Simulation summary

- ZnMgSiGeO6 (#146): r²SCAN mixing energy relative to MgZnGe2O6 and MgZnSi2O6 in the R3 structure 6.005 meV per atom